## BaSrSbVO6 in F-43m, no. 216
PBE+U results
remark: doubtful: it includes the strain energy of another functional's geometry
energy of mixing from Ba2SbVO6 and Sr2SbVO6 in the Fm-3m structure: 5.817 meV/atom